First-principles data

Ga₁₂SbAs₂P₉ in I222 / r²SCAN+rVV10 / K0: 84 GPa
Ta₄Si₂C₃ in P3̄m1, rich: C / DFT (r2SCAN) / surface energy of the easiest face's energetically favored termination at the upper limit of the C chemical potential: 1.51 J/m2 / work function of the most stable termination of the lowest-energy surface in the C-rich limit: 5.31 eV
LiCu4Mg9BeGa5Te20 in I-4 / the study of doping limits (r²SCAN+rVV10, against HSE06's band edges) / p-type doping limit relative to the valence band maximum: 0.62 eV / n-type doping limit below the conduction band minimum: 0.99 eV / minimum of the electron and hole doping limits: 0.62 eV
HfMgGe₃O₉ in R3̄, neutral oxygen vacancy defect, O-rich conditions / r²SCANh / ΔEf: 5.46 eV
CuRbSe in P6₃/mmc / the study of doping limits (r²SCAN, against HSE06's band edges) / p-type doping limit relative to the valence band maximum: -1.26 eV / n-type doping limit below the conduction band minimum: 0.78 eV
Ir₇Ta in P6̄m2, (101̄0) facet / DFT (r2SCAN) / surface energy σ: 2.67 J/m2
BP in P63mc / DFT (r2SCAN) / calculated density: 2.97 g/cc / energy relative to competing phases: -293 meV/atom / cohesive energy: 5.27 eV/atom; vs measured: BP (F-43m): density = 2.9 g/cm³, cohesive energy = 984 kJ/mol (heats of formation)
TiMgN₂ in R3̄m / r²SCAN+rVV10 / magnetization M: 0.00 μB per atom
wurtzite beryllium monoxide / TDDFT on the F centre (PBE0, in an embedded cluster) / band-averaged optical absorption energy of the F centre calculated with TD-DFT: 5.89 eV / F-centre excitation energy (lowest band component, TD-DFT): 5.72 eV / energy splitting ΔE of the F center's optical absorption band in TDDFT: 0.26 eV
Al₈Pt₄LiCs in R3̄m / DFT (r2SCAN) / volume per atom: 19.2 A^3/atom
RuAl₃O₆ in P2 / DFT (r2SCAN) / formation enthalpy: -2.68 eV/atom
Sc2GaAlTe6 in Pmn21 / DFT (r2SCAN) / computed minimum vertical gap between the valence and conduction bands: 0.99 eV
TlCo3S5 in C2/m / hybrid DFT (HSE06) / computed minimum vertical gap between the valence and conduction bands: 1.31 eV / bandgap calculated with spin–orbit coupling (SOC): 0.74 eV
Ga10SbP9 in Cm / r²SCAN+rVV10 / calculated density: 4.38 g/cc / energy relative to competing phases: 37 meV/atom / cohesive energy: 3.70 eV/atom
Bi₂MnTeO₁₄Se₂ in P3̄1c / r²SCAN+rVV10 / calculated density: 5.71 g/cc / energy relative to competing phases: 47 meV/atom / cohesive energy: 3.96 eV/atom
TaTiO₃N in P2₁/c / hybrid DFT (HSE06) / computed minimum vertical gap between the valence and conduction bands: 3.30 eV / calculated density: 7.87 g/cc / energy relative to competing phases: 44 meV/atom
Ir₁₇Co₁₂Mn₃B in P3m1, (0001) facet / DFT (r2SCAN) / surface energy σ: 1.84 J/m2
InBrCl₂ in Fddd / r²SCAN+rVV10 / m*_DOS,e: 0.47 m_e / hole density-of-states effective mass: 2.32 m_e / minimum energy separation to the next conduction band for states near the CBM: 0.31 eV / smallest principal value of the conduction-band effective mass tensor: 0.39 m_e / effective electron mass mn* in the direction of largest mass: 0.56 m_e / magnitude of the exchange splitting of the conduction band edge: 0.00 eV
pyrochlore iridate Y₂Ir₂O₇, (110) facet / DFT (r2SCAN) / workfunction: 4.47 eV
CoFe₃As₈ in P2/m / DFT (r2SCAN) / volume per atom: 15.3 A^3/atom
Hf₃AlLaSr₅Ge₂O₁₈ in P2₁/m, (001) facet, against: GaN / DFT (r2SCAN) (remark: from the mean of two faces 1.3 eV apart; about 0.3 eV more on a face of like energy) / VBM depth below vacuum (semi-local functional): 4.84 eV / χ (semilocal DFT): 0.11 eV
B20 manganese silicide in P2₁3, (100) facet / DFT (r2SCAN) (remark: on (100), N next to Mn, H to Mn and Si) / energy of dissociatively adsorbed NH₃ with adjacent fragments, using the r²SCAN functional: 0.03 eV
Ti2TcFe in P4/mmm, no spin / DFT (r2SCAN) / computed energy band gap: 0.00 eV
VTa₃AsP₃ in Pmm2 / DFT (PBEsol) / formation enthalpy: -0.91 eV/atom
BiBa₄LiTe₃ in Pmmn / r²SCAN+rVV10 / magnetization M: 0.00 μB per atom
Al₁₃Ta₂Hf₂NaSi in P4/nmm / DFT (PBEsol) / magnetization M: 0.00 μB per atom
W₃TiC₄ in R3m / the RPA on formation and cohesion (on r²SCAN's orbitals) (remark: from hcp Ti) / RPA formation energy: -0.38 eV/atom
Ni₁₃Co₁₆ in I4̄3m, (110) facet / DFT (r2SCAN) / H₂O adsorption energy (r2SCAN): -0.62 eV / NH₃ adsorption energy (r2SCAN): -0.97 eV / E_ads(H₂O) − E_ads(NH₃) (r2SCAN): 0.34 eV
Nb₂₁Ca₆C₂₆ in Fm3̄m, hydrogen in an interstitial position / DFT (r2SCAN) / E_bind (single H interstitial): 1.67 eV / volume change on inserting one H atom: 0.4 Å3 / Δμ_tot of the cell upon incorporation of a single H atom: -0.95 μB
Ti6Hg2O3 in P-3m1 / a learned potential, on slabs that it relaxed and DFT didn't / average surface energy of the equilibrium crystal shape from slabs relaxed with a machine-learned potential rather than DFT: 1.39 J/m2 / surface area share of the dominant form in the equilibrium morphology (slabs relaxed by ML potential, not DFT): 52 % / flatness of the equilibrium crystal shape from slabs relaxed with a machine-learning potential rather than DFT: 1.49 / elongation of the Wulff construction from slabs optimized with a machine learning interatomic potential but not with DFT: 1 / equilibrium morphology sphericity (slabs optimised by ML potential, not by DFT): 0.85
ReWO₆ in P6/mmm / DFT (r2SCAN) / formation enthalpy: -1.98 eV/atom
Mo₈Co₇CuSr₁₆O₄₈ in P1̄ / r²SCAN+U / computed energy band gap: 0.84 eV